r2SCAN predicts that PtAl2 (space group Fm-3m) (fluorite-type structure, in compression along [111], other stresses relaxed) (remark: not checked against measurements; in r2SCAN an instability sets in before the peak) has a theoretical compressive strength at the first true-stress peak of 32.8 GPa, an engineering compressive strain at the ideal compressive strength of 22 % and an ideal strength to Young's modulus ratio of 0.243.